Simulation summary

Q: What does DFT-r2SCAN give for CuAuF₆ (space group R3̄, rhombohedral)?
A: The magnetic moment per atom is 0.00 μB per atom.

Q: What does r2SCAN+rVV10 give for MnSb4Se7 (space group Cm)?
A: The magnetic moment per atom is 0.00 μB per atom.

Q: What does DFT-r2SCAN give for BaCuTiSe3 (space group Cmcm)?
A: The magnetic moment per atom is 0.17 μB per atom.

Task: estimate the DFT-r2SCAN result for TaCr2Si6 (space group C222).
Answer: magnetic moment per atom 0.00 μB per atom

Task: estimate the r2SCAN+rVV10 result for KIn₂NpCl₆ (space group R3, rhombohedral).
Answer: magnetic moment per atom 0.40 μB per atom

Task: estimate the r2SCAN+U result for YBiCr₂O₆ (space group R3, rhombohedral).
Answer: magnetic moment per atom 0.00 μB per atom

Task: estimate the DFT-r2SCAN result for EuHf₂N₃ (space group P3̄m1, trigonal).
Answer: magnetic moment per atom 1.15 μB per atom

Task: estimate the DFT-r2SCAN result for Cr₂PdC (space group R3m, rhombohedral).
Answer: magnetic moment per atom 0.04 μB per atom

Q: What does r2SCAN+rVV10 give for MgMnSe₂ (space group Pna2₁, orthorhombic)?
A: The magnetic moment per atom is 0.00 μB per atom.

Q: What does DFT-r2SCAN give for Ca₂MgRhO₆ (space group P2₁/c, monoclinic)?
A: The magnetic moment per atom is 0.00 μB per atom.

Q: What does DFT-r2SCAN give for ScMn₂SiC (space group Cmcm, orthorhombic)?
A: The magnetic moment per atom is 0.65 μB per atom.

Task: estimate the r2SCAN+rVV10 result for Cs₃ScPu₂Te₆ (space group C2/m, monoclinic).
Answer: magnetic moment per atom 0.00 μB per atom

Task: estimate the DFT-r2SCAN result for Sr₄ZnGa₂ (space group I4/mmm, tetragonal).
Answer: magnetic moment per atom 0.00 μB per atom

Q: What does r2SCAN+U give for Cs₃MoF₈ (space group I4̄2m, tetragonal)?
A: The magnetic moment per atom is 0.08 μB per atom.

Task: estimate the DFT-r2SCAN result for La2FePt3Ge4 (space group P-4m2).
Answer: magnetic moment per atom 0.00 μB per atom

Q: What does DFT-r2SCAN give for Ce₃Ni₂Sn₇ (space group Cmmm, orthorhombic)?
A: The magnetic moment per atom is 0.07 μB per atom.

Task: estimate the DFT-r2SCAN result for CrPa₂O₇ (space group R3̄m, rhombohedral).
Answer: magnetic moment per atom 0.20 μB per atom

Q: What does r2SCAN+U give for Zn₂CrTa₂O₈ (space group C2/c, monoclinic)?
A: The magnetic moment per atom is 0.00 μB per atom.

Task: estimate the DFT-r2SCAN result for Sr₈In₂Sn (space group C2/m, monoclinic).
Answer: magnetic moment per atom 0.18 μB per atom

Task: estimate the r2SCAN+U result for Li₂YbVF₈ (space group I4̄, tetragonal).
Answer: magnetic moment per atom 0.08 μB per atom

Q: What does r2SCAN+rVV10 give for C₁₂H₈Br₂CuN₂O₅ (space group P1̄, triclinic)?
A: The magnetic moment per atom is 0.00 μB per atom.

Q: What does DFT-r2SCAN give for Ti₆ZnAl₅ (space group Cmmm, orthorhombic)?
A: The magnetic moment per atom is 0.00 μB per atom.

Task: estimate the r2SCAN+U result for Zn3Mn3(AsO4)4 (space group P21/c).
Answer: magnetic moment per atom 0.00 μB per atom

Task: estimate the DFT-r2SCAN result for CsEu(CO₃)₂ (space group C2/c, monoclinic).
Answer: magnetic moment per atom 0.60 μB per atom